DFT results

ordered Si0.2Ge0.8 (R3m) was studied in DFT (PBEsol), where its lowest optical phonon frequency at Γ (imaginary shown as negative) equals 47.32 1/cm, its isotropic average of the lattice thermal conductivity tensor at 300 K equals 36.30 W m-1 K-1, its lattice thermal conductivity perpendicular to the c axis at 300 K equals 41.22 W m-1 K-1 and its isotropic average of the lattice thermal conductivity tensor at 300 K in the absence of isotopic disorder equals 41.25 W m-1 K-1.
Within hybrid DFT (HSE06), La2NiO2 (I4/mmm) (on the lattice of La2NiN2) is found to have a lowest optical phonon frequency at Γ (imaginary shown as negative) of 98.10 1/cm.